DFT results

α-quartz silicon dioxide (P3221), Si vacancy defect complexed with C incorporated on the Si sublattice, charge -3, spin 1/2, about C1 symmetry, nucleus: O with 2 Si at 1.60 to 1.62 Å, part of the defect, 3.67 Å from the atom with the most spin by DD-PBE0 on HSE06 geometries (remark: HSE06, which gave the structure, may spread the hole too far) → Fermi contact hyperfine coupling a_iso of ¹⁷O 0.09 MHz, anisotropic part b of the ¹⁷O hyperfine interaction (A∥ = a_iso + 2b) -0.17 MHz, oxygen-17 quadrupole coupling constant (QCC) -5.84 MHz, site spin magnetisation (Voronoi-cell integration) -0.001 electrons